Computed values

Q: What does r2SCAN meta-GGA give for a substitutional Co impurity at the Ga site (Co_Ga) in gallium nitride (charge state +2)?
A: The distance of the cobalt atom from its nominal lattice position is 0.01 Å.